r2SCAN meta-GGA gives an O atom (bonded to 1 In and 2 Ga; 2.60 Å from the defect) at an O vacancy (charge 0; the missing O was bonded to 2 Ga and 1 Zn; nearest metals Ga at 1.6 Å, Ga at 1.7 Å, Zn at 2.6 Å, Ga at 3.3 Å and Zn at 3.5 Å) in InGaZnO4 in a low-density amorphous state at 5.24 g/cm³ (remark: not checked against measurements; a learned potential made the glass; with the core hole its sign may differ) an initial-state contribution to the O 1s binding energy shift from the average over O atoms in the defect-free film of 0.31 eV and a defect-induced initial-state shift in the O 1s binding energy of the same atom of -0.01 eV.